First-principles data

Calculations on an F atom (bonded to 2 Hf of the surface) of reacted MoF6 (split into F5MoO (with O from the slab, on Hf) and F (on Hf)) on hydroxylated monoclinic HfO2(001), with 7.6 bridging OH per nm² (coverage 0.95 per nm²) with r2SCAN ΔSCF on r2SCAN+rVV10 geometries (remark: its lab check passed, but had no case like this; other products may be lower) yield a F 1s core ionization energy (relative to the vacuum level of the surface with no adsorbate, calibrated using one experimental peak) of 690.61 eV.